DFT results

Cs2TiCl4IBr (I4mm) / DFT (r2SCAN) / volume 33.8 Å³ per atom
Ga2AlBP3Sb (P3m1), under biaxial strain of -0.75% in the (0001) plane / DFT (PBEsol) / density of states within about 0.2 eV of the Fermi level 0.171 states/eV per atom / energy relative to the unstrained cell 1.064 meV/atom / mean in-plane stress, positive in tension -1.168 GPa